formula & symmetry & case & method & remark & result \\
\hline
Pt$_{3}$SSe$_{5}$ & P3m1, #156 & (0001) in-plane biaxial strain of +1% & PBE+D3(BJ) & - & average DOS within approximately ±0.2 eV of the Fermi level 0.226 states/eV per atom; total energy per atom referenced to zero strain 2.194 meV atom⁻¹; mean in-plane stress σ$_{∥}$ (positive = tensile) 1.907 GPa \\
SnNiCo & P3m1, #156 & - & DFT-PBEsol & - & average DOS within approximately ±0.2 eV of the Fermi level 0.879 states/eV per atom; electron spin polarization in an energy window around E$_{F}$ -23.25 %; largest atomic spin magnetic moment 0.594 μB \\
AlTiBi$_{2}$O$_{6}$ & Fm$\bar{3}$m, #225 & - & PW91 & doubtful & average DOS within approximately ±0.2 eV of the Fermi level 0.319 states/eV per atom \\
PdIrGeSi & Pm, #6 & (100) in-plane biaxial strain of +2.4% & DFT (LDA) & - & average DOS within approximately ±0.2 eV of the Fermi level 0.165 states/eV per atom; mean in-plane stress σ$_{∥}$ (positive = tensile) 7.118 GPa \\